Calculated properties

compound  space group  case  functional  remark  result
CoB (cobalt boride)  Pnma, no. 62  Co-site Fe, 1 in 16  r2SCAN  doubtful  density of states within about 0.4 eV of the Fermi level 0.344 states/eV per atom
WTaCN  Pmm2, no. 25  -  r2SCAN  -  density of states within about 0.4 eV of the Fermi level 0.081 states/eV per atom
C54 TiSi$_{2}$  -  Si-site Ga, 25% Ga  PBE  -  density of states within about 0.4 eV of the Fermi level 0.532 states/eV per atom
ZrSeTe  P3m1, no. 156  neutral H in an interstitial position, 27-atom cell  r2SCAN+D3(BJ)  -  density of states within about 0.4 eV of the Fermi level 0.152 states/eV per atom
Co$_{3}$Nb$_{2}$TaGe$_{2}$Si  Amm2, no. 38  -  PBEsol  doubtful: the average over energy may be far from the value at the Fermi level itself, and can even change the other way  density of states within about 0.4 eV of the Fermi level 0.814 states/eV per atom
Ba5Si3  P4/ncc  -  vdW-DF-cx  -  density of states within about 0.4 eV of the Fermi level 0.588 states/eV per atom
hcp Mg  P6$_{3}$/mmc, no. 194  Ag substitutional, 1 in 36  SCAN  -  density of states within about 0.4 eV of the Fermi level 0.355 states/eV per atom
CdSnAs$_{2}$ (cadmium tin arsenide)  R$\bar{3}$m, no. 166  -  PBEsol  -  density of states within about 0.4 eV of the Fermi level 0.508 states/eV per atom
L12 NiFe$_{3}$  -  -  LDA  -  density of states within about 0.4 eV of the Fermi level 1.111 states/eV per atom; spin polarisation near the Fermi level -59.36 %; largest spin moment on one atom 2.679 μB
HfTiMoN$_{3}$ (hafnium titanium molybdenum nitride)  Pm, no. 6  -  r2SCAN  -  density of states within about 0.4 eV of the Fermi level 0.281 states/eV per atom
AgCoAl intermetallic  I4mm, no. 107  neutral Al monovacancy, 27-atom cell  PBEsol  -  density of states within about 0.4 eV of the Fermi level 0.705 states/eV per atom; spin polarisation near the Fermi level -19.90 %; largest spin moment on one atom 1.111 μB
Ni$_{3}$PtGe$_{2}$Si$_{2}$  P4mm, no. 99  under -1% of biaxial strain in the (001) plane  r2SCAN  -  density of states within about 0.4 eV of the Fermi level 0.281 states/eV per atom
rhombohedral Sb  R$\bar{3}$m, no. 166  Si substitutional, 1 in 32  PBE  doubtful  density of states within about 0.4 eV of the Fermi level 0.198 states/eV per atom
MoNbSe$_{3}$Te  P3m1, no. 156  Se-site As (site 1 of 3), 1 in 12  rev-vdW-DF2  doubtful: the cells may differ in a second way, such as a distortion that only some of them made, so their differences needn't come from the stated change  density of states within about 0.4 eV of the Fermi level 0.597 states/eV per atom
AgPAsI  Pmm2, no. 25  -  PBEsol  -  density of states within about 0.4 eV of the Fermi level 0.357 states/eV per atom
TiNbC$_{2}$ (titanium niobium carbide)  R$\bar{3}$m, no. 166  C-site B, 7.14% B  r2SCAN  -  density of states within about 0.4 eV of the Fermi level 0.293 states/eV per atom
Nb6AlSn  Pm-3  -  LAK  -  density of states within about 0.4 eV of the Fermi level 1.101 states/eV per atom
Ru$_{3}$Rh$_{2}$NiAl$_{6}$ intermetallic  C2/m, no. 12  -  AM05  -  density of states within about 0.4 eV of the Fermi level 0.261 states/eV per atom
B1 SnC  -  Sn-site Ga, 1 in 16  PBEsol  doubtful  density of states within about 0.4 eV of the Fermi level 0.398 states/eV per atom
Hf$_{2}$ZrN$_{2}$ (hafnium zirconium nitride)  P2/m, no. 10  -  PBEsol  -  density of states within about 0.4 eV of the Fermi level 0.432 states/eV per atom
EuIn$_{2}$As$_{2}$ (europium indium arsenide)  P6$_{3}$/mmc, no. 194  -  r2SCAN  doubtful  density of states within about 0.4 eV of the Fermi level 0.328 states/eV per atom; spin polarisation near the Fermi level 82.35 %
TiMoN2  P3m1  P substituting for N (site 4 of 4), 25% P  LDA (VWN)  -  density of states within about 0.4 eV of the Fermi level 0.556 states/eV per atom; net spin moment of the cell 0.000 μB; largest spin moment on one atom 0.000 μB
orthorhombic ReMo<sub>3</sub>Se<sub>8</sub>  Pmm2  -  GFN1-xTB (tight binding)  doubtful: it relaxed to a cell whose proportions differ from the given one's by over 8%  density of states within about 0.4 eV of the Fermi level 0.258 states/eV per atom
Ti3V2Si3  P63/mcm  Mn substituting for V, 1 in 8  PBE  -  density of states within about 0.4 eV of the Fermi level 0.679 states/eV per atom
ZrTiCoSi2  I-4m2  -  PBE  -  density of states within about 0.4 eV of the Fermi level 0.827 states/eV per atom; spin polarisation near the Fermi level 23.47 %; largest spin moment on one atom 0.680 μB
Si$_{4}$C$_{3}$Ge  Pmm2, no. 25  Si-site Al (next to 2 C), 1 in 16  LDA  -  density of states within about 0.4 eV of the Fermi level 0.071 states/eV per atom
HfWO$_{5}$ (hafnium tungsten oxide)  Pm, no. 6  -  PBEsol  doubtful: the average over energy may be far from the value at the Fermi level itself, and can even change the other way  density of states within about 0.4 eV of the Fermi level 0.046 states/eV per atom
NbWS$_{4}$ (niobium tungsten sulfide)  P$\bar{6}$m2, no. 187  S-site Cl (next to 3 W), under +3% of biaxial strain in the (0001) plane, 25% Cl  LDA  -  density of states within about 0.4 eV of the Fermi level 0.721 states/eV per atom
ordered Ge$_{0.125}$Si$_{0.875}$  R3, no. 146  Si-site As (site 1 of 3), under -1.5% of biaxial strain in the (0001) plane ({111} on the underlying cubic axes), 1 in 28  PBEsol  -  density of states within about 0.4 eV of the Fermi level 0.196 states/eV per atom
Ti3WCN  C2  -  r2SCAN  -  density of states within about 0.4 eV of the Fermi level 0.447 states/eV per atom
Sn3C2Ge  P3m1  -  r2SCAN  -  density of states within about 0.4 eV of the Fermi level 0.152 states/eV per atom
hcp Zn  -  -  vdW-DF-C09  -  density of states within about 0.4 eV of the Fermi level 0.173 states/eV per atom